Relaxed structures from a DFT study of an O vacancy near the interface of HfO2 on GaN(0001)

They can include metastable forms and reference structures, such as a clean host or a free molecule. Learned potentials proposed many of the starting structures, and made any amorphous part.

A reaction's end (Ga75H5Hf36N75O72, charge +1), relaxed in r2SCAN:
263
Lattice="11.4785 0 0 -0.4415 11.47 0 0.3635 -0.1144 23.3649" pbc="T T T"
N 6.705 0.425 0.066
N 8.951 2.604 0.088
N 5.772 3.391 0.067
N 2.558 3.986 0.098
N 10.972 4.725 0.135
N 4.89 6.376 0.108
N 1.817 7.031 0.104
N 10.236 7.872 0.081
N 0.967 10.266 0.124
N 0.552 1.588 0.182
N 6.939 8.619 0.162
N 4.047 9.426 0.215
N 8.002 5.64 0.266
N 9.297 10.924 0.299
N 3.647 1.006 0.389
Ga 4.362 4.563 0.717
Ga 0.538 8.432 0.702
Ga 8.793 9.072 0.689
Ga 8.473 0.856 0.784
Ga 10.727 2.92 0.829
Ga 7.543 3.79 0.781
Ga 1.248 5.268 0.779
Ga 9.829 6.105 0.819
Ga 3.524 7.576 0.838
Ga 5.836 10.1 0.778
Ga 5.382 1.647 0.861
Ga 2.216 2.23 0.901
Ga 2.679 10.699 0.891
Ga 6.621 6.846 0.963
Ga -0.383 11.397 0.984
N 8.447 0.767 2.743
N 7.562 3.822 2.748
N 4.428 4.583 2.712
N 1.345 5.331 2.745
N 0.495 8.403 2.699
N 8.854 9.14 2.693
N 5.785 9.978 2.734
N 5.363 1.553 2.793
N 2.247 2.272 2.833
N 10.664 3.012 2.791
N 9.764 6.107 2.77
N 3.566 7.642 2.765
N 2.698 10.688 2.814
N 6.65 6.862 2.85
N 11.077 11.422 2.88
Ga 6.687 0.274 3.411
Ga 3.596 1.013 3.43
Ga 8.887 2.54 3.411
Ga 5.785 3.346 3.396
Ga 2.679 4.074 3.405
Ga 11.075 4.812 3.412
Ga 8.012 5.592 3.432
Ga 4.866 6.345 3.42
Ga 1.784 7.117 3.387
Ga 10.201 7.901 3.374
Ga 7.105 8.679 3.397
Ga 4.038 9.423 3.412
Ga 9.283 10.915 3.408
Ga 0.485 1.755 3.471
Ga 0.939 10.144 3.45
N 5.794 3.318 5.347
N 1.803 7.121 5.35
N 10.201 7.893 5.344
N 6.687 0.24 5.354
N 3.591 1.002 5.369
N 0.485 1.766 5.406
N 8.888 2.532 5.371
N 2.693 4.073 5.361
N 11.081 4.825 5.373
N 8.001 5.6 5.378
N 4.893 6.364 5.363
N 7.115 8.659 5.351
N 4.034 9.41 5.357
N 0.935 10.165 5.391
N 9.309 10.93 5.36
Ga 11.517 -0.026 6.007
Ga 8.447 0.742 6.01
Ga 5.365 1.519 5.972
Ga 2.262 2.28 5.992
Ga 10.648 3.049 6.035
Ga 7.564 3.811 5.997
Ga 4.463 4.58 5.991
Ga 1.366 5.341 6.009
Ga 9.769 6.113 6.012
Ga 6.665 6.879 6
Ga 3.567 7.633 6.003
Ga 0.479 8.383 6.021
Ga 8.877 9.154 6.02
Ga 5.796 9.927 6.002
Ga 2.708 10.684 6
N 5.378 1.499 7.909
N 2.271 2.276 7.934
N 7.578 3.804 7.947
N 4.481 4.577 7.933
N 5.794 9.917 7.948
N 2.708 10.682 7.946
N 11.526 -0.011 7.956
N 8.458 0.728 7.964
N 10.664 3.053 8.007
N 1.373 5.339 7.976
N 9.769 6.108 7.975
N 6.667 6.881 7.962
N 3.568 7.631 7.962
N 0.476 8.385 7.978
N 8.883 9.159 7.977
Ga 3.613 1.007 8.54
Ga 5.8 3.28 8.534
Ga 6.683 0.222 8.586
Ga 0.524 1.756 8.603
Ga 8.886 2.509 8.584
Ga 2.721 4.056 8.552
Ga 11.087 4.852 8.642
Ga 7.994 5.601 8.582
Ga 4.898 6.36 8.595
Ga 1.809 7.125 8.614
Ga 7.117 8.667 8.635
Ga 4.035 9.415 8.595
Ga 0.931 10.186 8.569
Ga 9.344 10.931 8.642
Ga 10.186 7.886 8.651
N 6.695 0.206 10.531
N 3.641 1.013 10.465
N 5.811 3.258 10.46
N 2.761 4.042 10.49
N 7.974 5.59 10.533
N 0.929 10.199 10.506
N 0.562 1.767 10.578
N 8.892 2.486 10.556
N 4.875 6.36 10.562
N 1.792 7.119 10.599
N 10.179 7.884 10.612
N 7.111 8.682 10.589
N 4.024 9.42 10.55
N 9.374 10.934 10.606
N 11.102 4.86 10.656
Ga 7.546 3.786 11.05
Ga 2.368 2.272 11.133
Ga 10.671 3.032 11.083
Ga 4.526 4.532 11.122
Ga 1.465 5.281 11.147
Ga 6.664 6.897 11.142
Ga 0.461 8.45 11.13
Ga 2.703 10.722 11.081
Ga 8.439 0.672 11.162
Ga 5.395 1.497 11.164
Ga 3.562 7.66 11.188
Ga 11.573 -0.018 11.26
Ga 9.698 6.12 11.298
Ga 5.765 9.944 11.267
Ga 8.871 9.163 11.352
O 10.605 2.803 12.939
O 7.519 3.67 12.92
O 4.821 4.225 12.948
H 8.845 9.25 12.904
O 2.506 11.035 12.864
O 5.381 1.282 12.97
O 2.514 2.399 13.031
O 2.076 5.265 12.96
O 6.412 6.893 12.986
O 0.633 8.625 13.006
O 0.334 0.088 13.135
O 8.318 0.606 13.085
O 9.252 6.218 13.076
O 3.395 7.866 13.08
O 5.634 9.931 13.127
Hf 8.817 2.466 13.901
Hf 1.554 7.049 13.9
Hf 0.711 1.935 13.991
Hf 6.468 5.1 14.087
Hf 3.931 0.822 14.168
Hf 5.142 8.029 14.177
Hf 3.37 4.343 14.34
Hf 1.237 10.201 14.332
O 4.724 6.026 14.626
Hf 6.887 11.081 14.601
O 11.462 5.977 14.687
Hf 9.451 6.168 15.008
O 6.819 8.998 14.955
O 8.952 4.095 15.067
O 1.893 0.803 15.155
O 1.509 3.401 15.235
O 3.097 10.432 15.159
O 10.471 1.845 15.381
O 2.443 5.918 15.444
O 5.579 0.371 15.547
O 7.749 1.684 15.498
O 4.002 2.53 15.461
O 1.456 8.278 15.495
O 7.456 6.32 15.568
O 6.055 4.09 15.784
O -0.142 10.161 15.797
O 8.555 10.713 15.861
O 4.298 8.359 16.123
O 9.721 7.929 16.225
Hf 0.726 4.954 16.334
Hf 7.851 8.823 16.615
Hf 10.715 0.172 16.666
Hf 6.027 2.206 16.697
O 10.029 5.247 16.848
Hf 4.21 10.38 16.841
Hf 9.4 3.135 16.912
Hf 2.539 2.212 17.048
Hf 3.021 7.109 17.035
O 6.254 10.127 17.133
Hf 0.018 8.583 17.159
O 4.673 5.848 17.337
O 2.451 4.368 17.402
Hf 6.706 5.429 17.411
O 0.854 1.199 17.544
O 7.564 3.414 17.582
O 0.762 6.588 17.553
O 3.555 0.492 17.691
O 11.423 3.623 17.655
O 6.948 7.468 17.88
O 2.079 8.88 17.889
O 9.823 1.422 18.048
O 4.446 2.811 18.104
O 10.675 10.194 18.196
O 6.121 0.88 18.348
O 8.239 9.537 18.651
Hf 3.861 4.701 18.821
O 8.473 5.754 18.797
O 4.435 9.845 18.845
Hf 10.458 5.571 18.862
O 10.406 7.622 19.131
Hf 6.405 10.525 19.142
Hf 11.55 2.235 19.193
O 5.908 4.793 19.234
O 3.223 6.794 19.177
O 2.184 2.638 19.312
Hf 4.314 1.076 19.609
O 10.069 3.68 19.637
Hf 8.023 7.562 19.631
Hf 2.889 8.929 19.714
Hf 9.68 10.45 19.944
O 8.373 0.104 20.415
O 11.383 0.574 20.366
O 6.416 8.803 20.355
O 2.38 10.729 20.367
O 1.516 5.118 20.593
O 5.723 -0.014 20.742
O 5.55 2.434 20.686
O 1.432 7.895 20.886
O 3.987 4.669 20.981
O 9.061 8.726 21.014
Hf 6.18 4.305 21.138
O 10.143 5.86 21.066
O 6.978 6.364 21.133
O 11.221 9.838 21.206
O 0.245 2.9 21.277
O 7.953 3.324 21.253
Hf 10.882 7.817 21.294
O 2.967 1.472 21.362
Hf 2.191 3.346 21.411
Hf 2.736 6.447 21.41
Hf 7.106 1.27 21.467
Hf 1.449 -0.049 21.625
Hf 10 3.893 21.668
Hf 5.914 7.817 21.953
H 8.266 5.75 22.637
H 4.139 9.368 22.577
H 3.942 0.968 22.732
H 9.761 10.839 22.653

A reaction's end (Ga75H5Hf36N75O72, charge +1), relaxed in r2SCAN:
263
Lattice="11.4785 0 0 -0.4415 11.47 0 0.3635 -0.1144 23.3649" pbc="T T T"
N 6.714 0.417 0.073
N 8.945 2.599 0.068
N 5.775 3.382 0.067
N 2.567 3.969 0.109
N 10.974 4.72 0.136
N 4.878 6.386 0.1
N 1.844 7.024 0.103
N 10.251 7.866 0.077
N 4.146 9.335 0.148
N 0.99 10.252 0.095
N 0.568 1.587 0.162
N 6.998 8.626 0.188
N 8.009 5.632 0.26
N 9.324 10.923 0.311
N 3.669 0.973 0.358
Ga 4.362 4.561 0.721
Ga 0.557 8.423 0.685
Ga 8.835 9.073 0.715
Ga 8.483 0.844 0.78
Ga 10.728 2.91 0.813
Ga 7.547 3.781 0.78
Ga 1.26 5.265 0.784
Ga 9.839 6.106 0.82
Ga 5.823 10.094 0.833
Ga 2.786 10.596 0.758
Ga 5.388 1.63 0.866
Ga 2.243 2.194 0.895
Ga 3.534 7.596 0.885
Ga 6.635 6.832 0.954
Ga -0.341 11.385 0.979
N 8.465 0.759 2.742
N 7.573 3.813 2.747
N 4.442 4.574 2.712
N 1.355 5.318 2.748
N 0.511 8.39 2.691
N 8.877 9.132 2.708
N 2.729 10.662 2.744
N 5.377 1.54 2.794
N 2.265 2.254 2.825
N 10.676 3 2.78
N 9.775 6.1 2.772
N 6.661 6.853 2.844
N 3.574 7.621 2.805
N 5.817 9.97 2.773
N -0.377 11.413 2.872
Ga 6.709 0.271 3.422
Ga 3.607 0.976 3.404
Ga 8.901 2.532 3.408
Ga 5.795 3.334 3.395
Ga 2.691 4.058 3.399
Ga 11.084 4.799 3.407
Ga 8.022 5.584 3.43
Ga 4.881 6.332 3.429
Ga 1.791 7.103 3.397
Ga 10.224 7.892 3.378
Ga 7.128 8.665 3.407
Ga 4.05 9.416 3.407
Ga 0.979 10.135 3.419
Ga 9.307 10.91 3.407
Ga 0.501 1.746 3.462
N 5.804 3.309 5.346
N 10.215 7.885 5.348
N 6.702 0.235 5.362
N 3.601 0.987 5.353
N 0.496 1.759 5.4
N 8.899 2.525 5.37
N 2.704 4.063 5.357
N 11.09 4.816 5.37
N 8.011 5.592 5.377
N 4.908 6.353 5.371
N 1.811 7.11 5.359
N 7.13 8.648 5.359
N 4.046 9.403 5.358
N 0.953 10.156 5.373
N 9.324 10.924 5.36
Ga 8.462 0.736 6.012
Ga 5.372 1.509 5.968
Ga 2.276 2.267 5.982
Ga 10.659 3.041 6.033
Ga 7.574 3.803 5.997
Ga 4.473 4.57 5.991
Ga 1.375 5.33 6.008
Ga 9.78 6.105 6.01
Ga 6.677 6.87 6.007
Ga 3.578 7.626 6.001
Ga 0.492 8.38 6.017
Ga 8.891 9.148 6.021
Ga 5.808 9.919 6.002
Ga 2.72 10.674 5.997
Ga 11.093 11.434 5.997
N 5.384 1.493 7.908
N 2.279 2.268 7.928
N 7.585 3.798 7.948
N 4.488 4.571 7.934
N 2.716 10.676 7.944
N 11.535 -0.018 7.951
N 8.467 0.722 7.966
N 10.67 3.046 8.007
N 1.379 5.332 7.976
N 9.775 6.102 7.975
N 6.675 6.875 7.968
N 3.577 7.626 7.963
N 0.484 8.382 7.977
N 8.891 9.155 7.98
N 5.802 9.911 7.95
Ga 3.619 1 8.538
Ga 5.806 3.273 8.533
Ga 2.727 4.048 8.549
Ga 6.691 0.216 8.585
Ga 0.532 1.749 8.598
Ga 8.892 2.503 8.585
Ga 11.093 4.847 8.64
Ga 8.001 5.595 8.585
Ga 4.904 6.355 8.595
Ga 1.816 7.12 8.61
Ga 10.193 7.881 8.649
Ga 7.125 8.662 8.637
Ga 4.043 9.409 8.596
Ga 0.939 10.182 8.566
Ga 9.353 10.927 8.641
N 6.7 0.202 10.533
N 3.645 1.008 10.465
N 5.814 3.254 10.461
N 2.764 4.038 10.488
N 7.976 5.587 10.537
N 0.934 10.197 10.504
N 0.566 1.764 10.577
N 8.893 2.483 10.56
N 4.879 6.357 10.565
N 1.795 7.117 10.598
N 10.182 7.88 10.613
N 7.115 8.678 10.593
N 4.029 9.417 10.553
N 9.378 10.933 10.609
N 11.102 4.858 10.656
Ga 2.372 2.268 11.13
Ga 10.673 3.03 11.078
Ga 7.547 3.783 11.052
Ga 4.528 4.529 11.12
Ga 1.466 5.278 11.141
Ga 6.667 6.895 11.147
Ga 0.464 8.45 11.124
Ga 2.706 10.718 11.083
Ga 8.442 0.669 11.169
Ga 5.398 1.492 11.162
Ga 3.564 7.657 11.189
Ga 11.578 -0.021 11.258
Ga 9.697 6.119 11.302
Ga 5.77 9.941 11.269
Ga 8.875 9.16 11.354
O 10.6 2.81 12.936
O 7.513 3.674 12.925
H 8.847 9.252 12.906
O 2.501 11.034 12.868
O 5.381 1.281 12.969
O 2.515 2.393 13.03
O 4.819 4.232 12.95
O 2.068 5.266 12.955
O 6.408 6.898 12.995
O 0.625 8.635 13.002
O 0.333 0.087 13.137
O 8.313 0.611 13.098
O 9.237 6.23 13.079
O 3.388 7.868 13.081
O 5.643 9.93 13.133
Hf 8.816 2.472 13.901
Hf 1.539 7.053 13.89
Hf 0.702 1.935 13.983
Hf 6.458 5.105 14.09
Hf 3.927 0.829 14.161
Hf 5.131 8.033 14.184
Hf 3.359 4.348 14.336
Hf 1.229 10.201 14.338
O 4.719 6.033 14.633
Hf 6.879 11.078 14.613
O 11.442 5.99 14.685
Hf 9.432 6.187 15.012
O 6.798 9.003 14.988
O 8.951 4.111 15.063
O 1.886 0.821 15.17
O 1.497 3.411 15.213
O 3.089 10.448 15.165
O 10.461 1.843 15.371
O 2.432 5.922 15.424
O 7.749 1.711 15.519
O 3.994 2.533 15.458
O 1.448 8.287 15.481
O 5.575 0.381 15.552
O 7.438 6.332 15.594
O 6.035 4.101 15.791
O -0.149 10.174 15.806
O 8.532 10.716 15.884
O 4.272 8.367 16.128
O 9.69 7.94 16.247
Hf 0.703 4.953 16.324
Hf 10.697 0.179 16.671
Hf 6.025 2.217 16.693
Hf 7.812 8.826 16.664
Hf 4.19 10.388 16.85
Hf 9.375 3.143 16.907
O 10.002 5.276 16.862
Hf 2.515 2.206 17.018
Hf 2.991 7.102 17.019
Hf -0.011 8.582 17.167
O 6.225 10.152 17.152
O 4.632 5.854 17.343
O 2.438 4.363 17.369
Hf 6.672 5.455 17.418
O 0.8 6.6 17.499
O 0.849 1.198 17.568
O 7.547 3.453 17.596
O 11.392 3.601 17.609
O 3.543 0.508 17.705
O 6.846 7.498 17.916
O 2.054 8.924 17.867
O 9.798 1.439 18.044
O 4.423 2.811 18.106
O 10.61 10.197 18.189
O 6.115 0.911 18.358
O 8.172 9.538 18.693
Hf 3.843 4.667 18.807
O 8.422 5.84 18.808
Hf 10.386 5.629 18.862
O 4.415 9.838 18.864
O 10.592 7.649 19.118
Hf 11.524 2.263 19.193
O 3.144 6.784 19.199
Hf 6.371 10.563 19.167
O 2.123 2.789 19.348
O 5.875 4.828 19.256
Hf 4.314 1.117 19.626
O 10.063 3.729 19.631
Hf 7.833 7.578 19.735
Hf 2.814 8.963 19.674
Hf 9.641 10.464 19.946
O 11.383 0.568 20.324
O 2.332 10.757 20.326
O 8.347 0.143 20.432
O 6.337 8.886 20.461
O 5.525 2.49 20.701
O 5.698 0.044 20.751
O 1.31 5.182 20.831
O 1.439 7.975 20.916
O 3.88 4.691 20.951
O 9.041 8.695 20.969
O 10.039 5.907 21.061
Hf 6.154 4.377 21.175
O 6.847 6.447 21.193
H 3.996 7.985 21.176
O 11.153 9.858 21.237
O 2.938 1.49 21.337
O 11.663 2.866 21.283
O 7.926 3.403 21.257
Hf 10.872 7.823 21.272
Hf 2.652 6.422 21.376
Hf 7.086 1.323 21.493
Hf 2.125 3.335 21.453
Hf 1.424 -0.048 21.62
Hf 9.982 3.931 21.67
Hf 5.828 8.029 22.153
H 8.275 5.757 22.634
H 3.983 0.964 22.705
H 9.789 10.819 22.664

A reaction's end (Ga75H5Hf36N75O72, charge +1), relaxed in r2SCAN:
263
Lattice="11.4785 0 0 -0.4415 11.47 0 0.3635 -0.1144 23.3649" pbc="T T T"
N 6.718 0.432 0.067
N 8.973 2.615 0.07
N 5.786 3.393 0.061
N 2.562 3.993 0.129
N 10.996 4.738 0.121
N 4.863 6.406 0.142
N 10.258 7.885 0.061
N 0.984 10.275 0.086
N 0.553 1.593 0.155
N 8.016 5.647 0.248
N 1.843 7.048 0.162
N 6.982 8.636 0.187
N 4.138 9.366 0.153
N 9.323 10.93 0.295
N 3.675 0.99 0.378
Ga 4.379 4.574 0.72
Ga 0.55 8.448 0.703
Ga 8.814 9.078 0.699
Ga 8.485 0.861 0.77
Ga 10.738 2.934 0.82
Ga 7.557 3.795 0.767
Ga 1.261 5.28 0.808
Ga 9.845 6.119 0.803
Ga 5.833 10.098 0.821
Ga 2.782 10.618 0.767
Ga 5.401 1.645 0.869
Ga 2.237 2.207 0.888
Ga 6.636 6.862 0.942
Ga 3.545 7.636 0.924
Ga -0.353 11.395 0.987
N 8.469 0.772 2.736
N 7.579 3.825 2.74
N 4.444 4.584 2.716
N 0.509 8.408 2.7
N 8.878 9.145 2.702
N 5.381 1.554 2.798
N 2.261 2.266 2.822
N 10.681 3.017 2.783
N 1.356 5.333 2.764
N 9.779 6.112 2.76
N 6.664 6.863 2.841
N 3.576 7.642 2.833
N 5.816 9.985 2.774
N 2.724 10.676 2.752
N -0.379 11.426 2.876
Ga 6.712 0.282 3.419
Ga 3.608 0.992 3.402
Ga 8.903 2.545 3.404
Ga 5.8 3.347 3.394
Ga 2.695 4.068 3.402
Ga 11.083 4.816 3.415
Ga 8.025 5.596 3.422
Ga 4.888 6.343 3.43
Ga 1.79 7.119 3.407
Ga 10.219 7.905 3.376
Ga 7.128 8.677 3.401
Ga 4.054 9.438 3.417
Ga 0.977 10.151 3.429
Ga 9.303 10.92 3.407
Ga 0.502 1.76 3.467
N 5.807 3.32 5.347
N 10.213 7.894 5.348
N 6.704 0.246 5.362
N 3.601 0.999 5.353
N 0.496 1.769 5.403
N 8.901 2.535 5.368
N 2.704 4.073 5.361
N 11.089 4.827 5.376
N 8.014 5.602 5.374
N 4.909 6.364 5.374
N 1.809 7.122 5.367
N 7.13 8.658 5.359
N 4.046 9.417 5.367
N 0.95 10.168 5.38
N 9.324 10.933 5.361
Ga 11.532 -0.025 6.002
Ga 8.463 0.747 6.011
Ga 5.373 1.52 5.965
Ga 2.275 2.277 5.984
Ga 10.658 3.051 6.036
Ga 7.576 3.814 5.995
Ga 4.474 4.58 5.99
Ga 1.375 5.34 6.012
Ga 9.779 6.115 6.014
Ga 6.679 6.879 6.004
Ga 3.579 7.637 6.001
Ga 0.488 8.39 6.022
Ga 8.89 9.157 6.021
Ga 5.81 9.93 6
Ga 2.719 10.686 6
N 5.383 1.502 7.907
N 2.277 2.276 7.931
N 7.586 3.806 7.947
N 4.487 4.578 7.934
N 5.803 9.919 7.949
N 2.713 10.683 7.946
N 11.534 -0.01 7.957
N 8.468 0.731 7.966
N 10.67 3.054 8.012
N 1.377 5.339 7.982
N 9.774 6.111 7.98
N 6.676 6.881 7.968
N 3.574 7.633 7.964
N 0.48 8.388 7.983
N 8.892 9.162 7.982
Ga 3.618 1.007 8.535
Ga 5.807 3.282 8.531
Ga 2.727 4.055 8.549
Ga 6.692 0.225 8.582
Ga 0.531 1.757 8.602
Ga 8.891 2.511 8.587
Ga 11.091 4.855 8.647
Ga 8.001 5.601 8.588
Ga 4.903 6.362 8.591
Ga 1.814 7.127 8.612
Ga 7.125 8.67 8.633
Ga 4.043 9.417 8.592
Ga 0.937 10.187 8.57
Ga 9.351 10.934 8.644
Ga 10.191 7.888 8.659
N 6.702 0.21 10.53
N 3.643 1.009 10.46
N 5.813 3.263 10.459
N 2.764 4.041 10.489
N 7.975 5.591 10.542
N 0.931 10.196 10.509
N 0.563 1.768 10.585
N 8.892 2.489 10.562
N 4.876 6.363 10.562
N 1.791 7.121 10.602
N 10.178 7.883 10.627
N 7.114 8.685 10.587
N 4.029 9.422 10.551
N 9.374 10.939 10.614
N 11.099 4.864 10.666
Ga 5.396 1.499 11.148
Ga 2.373 2.269 11.127
Ga 10.67 3.035 11.083
Ga 7.546 3.786 11.059
Ga 4.527 4.536 11.12
Ga 1.467 5.28 11.142
Ga 6.664 6.902 11.134
Ga 0.461 8.452 11.139
Ga 2.704 10.72 11.08
Ga 8.441 0.678 11.174
Ga 3.56 7.662 11.184
Ga 11.576 -0.022 11.261
Ga 9.691 6.122 11.322
Ga 5.771 9.949 11.259
Ga 8.87 9.167 11.357
O 10.594 2.811 12.941
O 7.516 3.676 12.933
H 8.829 9.261 12.91
O 2.505 11.017 12.869
O 5.378 1.296 12.953
O 2.526 2.374 13.024
O 4.826 4.251 12.951
O 2.077 5.263 12.954
O 6.41 6.912 12.983
O 0.621 8.625 13.023
O 0.336 0.068 13.139
O 8.311 0.62 13.108
O 9.219 6.215 13.104
O 3.38 7.874 13.075
O 5.652 9.937 13.124
Hf 8.818 2.476 13.922
Hf 1.534 7.034 13.887
Hf 0.697 1.923 13.971
Hf 3.934 0.827 14.141
Hf 6.468 5.126 14.079
Hf 5.131 8.045 14.158
Hf 3.373 4.335 14.346
Hf 1.242 10.196 14.353
O 4.725 6.06 14.632
Hf 6.902 11.058 14.616
O 11.438 5.998 14.7
Hf 9.429 6.17 15.041
O 6.797 8.99 14.98
O 8.937 4.109 15.09
O 1.879 0.807 15.166
O 1.495 3.407 15.168
O 3.106 10.455 15.17
O 10.466 1.822 15.365
O 2.429 5.891 15.424
O 5.605 0.387 15.523
O 3.997 2.516 15.451
O 1.512 8.265 15.504
O 7.783 1.722 15.567
O 7.431 6.349 15.62
O 6.015 4.105 15.763
O -0.138 10.135 15.824
O 8.531 10.671 15.88
O 4.289 8.395 16.119
Hf 0.701 4.913 16.323
O 9.677 7.913 16.284
Hf 10.679 0.151 16.65
Hf 6.003 2.22 16.685
Hf 7.78 8.767 16.67
Hf 4.227 10.429 16.847
Hf 9.342 3.118 16.943
O 10.022 5.241 16.878
Hf 2.974 7.165 16.927
Hf 2.493 2.152 17.003
Hf -0.02 8.562 17.213
O 6.241 10.131 17.156
O 4.52 5.795 17.318
O 2.402 4.264 17.36
Hf 6.575 5.435 17.412
O 0.823 6.555 17.512
O 0.832 1.125 17.565
O 7.502 3.469 17.613
O 11.409 3.522 17.568
O 3.543 0.495 17.666
O 6.767 7.468 17.942
O 9.795 1.405 18.049
O 1.975 8.864 17.963
O 4.451 2.837 18.095
O 10.589 10.195 18.201
O 6.05 0.861 18.311
O 8.153 9.501 18.704
O 8.452 5.875 18.844
O 4.37 9.796 18.841
Hf 3.703 4.617 18.857
Hf 10.417 5.637 18.86
H 4.452 7.138 19.122
O 10.635 7.659 19.113
Hf 11.553 2.228 19.167
O 5.806 4.903 19.248
O 3.492 6.98 19.169
Hf 6.335 10.549 19.177
O 2.264 2.51 19.277
Hf 4.251 1.177 19.597
O 10.063 3.699 19.581
Hf 7.809 7.583 19.748
Hf 2.754 9.07 19.767
Hf 9.633 10.452 19.944
O 1.946 5.066 20.173
O 2.324 10.897 20.314
O 8.31 0.109 20.411
O 11.279 0.634 20.434
O 6.268 8.853 20.433
O 5.552 2.494 20.643
O 5.661 0.048 20.732
O 1.503 7.783 20.89
O 10.252 5.857 21.046
O 9.071 8.685 20.967
Hf 6.184 4.393 21.136
O 4.084 4.687 21.128
O 11.267 9.848 21.124
O 0.302 3.026 21.203
O 7.963 3.36 21.24
O 6.873 6.452 21.223
Hf 10.925 7.835 21.267
O 2.948 1.556 21.428
Hf 2.243 3.413 21.44
Hf 7.061 1.311 21.469
Hf 9.997 3.899 21.638
Hf 2.856 6.448 21.555
Hf 1.397 0.042 21.656
Hf 5.714 8.012 22.118
H 8.258 5.774 22.625
H 9.777 10.849 22.648
H 3.995 0.976 22.725
